{"formula": "LaNi2AsN", "sg": "No. 63", "xc": "PBEsol+DMFT", "largest local d moment surviving at long times in the paramagnet [Bohr magnetons]": 0.122, "max. d-shell μ_inst [Bohr magnetons]": 1.057, "quasiparticle mass enhancement factor m*/m_b": 1.425}
{"formula": "Ti2W2C3 (titanium tungsten carbide)", "sg": "No. 160", "case": "Hf-on-Ti substitution (HfTi) (3-fold site), 1 out of 8", "xc": "PBEsol+DMFT", "largest local d moment surviving at long times in the paramagnet [Bohr magnetons]": 0.113, "max. d-shell μ_inst [Bohr magnetons]": 1.537}